Calculated properties

CsLiPaS3 in Cmcm | r2SCAN+rVV10 | conduction-band effective mass: 8.50 m₀
GeVO4 in Cmmm | r2SCAN+U | conduction-band effective mass: 9.60 m₀
Ba8Sb5I in I-4 | r2SCAN+rVV10 | conduction-band effective mass: 0.63 m₀
Ba2ThPuS6 in P21/c | r2SCAN+rVV10 | conduction-band effective mass: 9.60 m₀
Ba3Lu2O5F2 in I4/mmm | r2SCAN | conduction-band effective mass: 0.56 m₀
Na3PaO4 in Cmmm | r2SCAN | conduction-band effective mass: 8.50 m₀
AgMnSe2 in Pm | r2SCAN | conduction-band effective mass: 0.79 m₀
ordered In0.75Al0.25As in P-43m | r2SCAN+rVV10 | conduction-band effective mass: 0.06 m₀
Rb2UO2Se2 in C2/m | r2SCAN+rVV10 | conduction-band effective mass: 9.50 m₀
BaV2O6 in C2/m | r2SCAN | conduction-band effective mass: 15.00 m₀
Li2CaTa2O7 in Cmcm | r2SCAN | conduction-band effective mass: 0.56 m₀
Bi2MgO4 in P42/mbc | r2SCAN | conduction-band effective mass: 1.30 m₀
TcHICl6 in P1 | r2SCAN+rVV10 | conduction-band effective mass: 22.00 m₀
Li2HgO2 in I4/mmm | r2SCAN | conduction-band effective mass: 0.46 m₀
LiRhI4 in C2/m | r2SCAN+rVV10 | conduction-band effective mass: 1.10 m₀
Ba5GeBi2 in Pnma | r2SCAN+rVV10 | conduction-band effective mass: 0.62 m₀
C4H3N2O3PZn in P21/c | r2SCAN+rVV10 | conduction-band effective mass: 21.00 m₀
Sr4Sn3O10 in I4/mmm | r2SCAN | conduction-band effective mass: 0.34 m₀
K3Al2H9 in P63/mmc | r2SCAN | conduction-band effective mass: 0.58 m₀
CuInNpSe3 in Cmcm | r2SCAN+rVV10 | conduction-band effective mass: 3.00 m₀
Cs2Ac2USe6 in C2/m | r2SCAN+rVV10 | conduction-band effective mass: 10.00 m₀
ICl in P21/c | r2SCAN+rVV10 | conduction-band effective mass: 0.77 m₀
pyrochlore Gd2Ti2O7 | r2SCAN | conduction-band effective mass: 1.30 m₀
Rb2PaPo3 in C2/m | r2SCAN+rVV10 | conduction-band effective mass: 22.00 m₀
C11H18O3S2 in P21 | r2SCAN+rVV10 | conduction-band effective mass: 1.90 m₀
Lu2PdO4 in Cmce | r2SCAN | conduction-band effective mass: 2.20 m₀
C4H16Cl2CuN4O8 in P-1 | r2SCAN+rVV10 | conduction-band effective mass: 26.00 m₀
Sr(N3)Br in P21/m | r2SCAN | conduction-band effective mass: 1.20 m₀
CdRuTeO6 in P-31c | r2SCAN | conduction-band effective mass: 1.50 m₀
LiBa2AlS4 in P21/m | r2SCAN+rVV10 | conduction-band effective mass: 0.50 m₀
chalcostibite CuSbS2 | r2SCAN+rVV10 | conduction-band effective mass: 0.60 m₀
MgSc2I6 in C2/m | r2SCAN+rVV10 | conduction-band effective mass: 1.80 m₀